DFT results

antifluorite dirhodium phosphide was studied in DFT (PBEsol), where its density of states within about 0.2 eV of the Fermi level equals 0.318 states/eV per atom, its mean Fermi velocity equals 8.571 10⁵ m/s, its shear modulus (Hill average) equals 91.45 GPa, its Young's modulus (Hill average) equals 244.3 GPa, its elastic constant C11 equals 505.8 GPa and its elastic constant C12 equals 118.9 GPa.
Within DFT (PBE), WHfCN (Pmn21) (on the lattice of NbWCN) is found to have a density of states within about 0.2 eV of the Fermi level of 0.614 states/eV per atom.